[r²SCAN] amorphous Ga-Zn oxide (Ga:Zn = 1:2), Ga atom (bonded to 4 O; 3.85 Å from the defect) at interstitial H (charge +1; as a hydroxyl; nearest metals Ga at 2.4 Å, Zn at 2.4 Å, Zn at 2.4 Å, Zn at 2.7 Å and Zn at 2.9 Å) (remark: not checked against measurements; a learned potential made the glass; includes a lasting rearrangement of the glass; without the cell's charged background, about 0.2 eV higher per unit of positive charge; with the core hole its sign may differ): ΔEB(Ga 1s, initial state) with respect to the pristine-film Ga average = -0.17 eV, Ga 1s binding energy shift in the initial-state approximation, relative to the same atom without the defect = -0.05 eV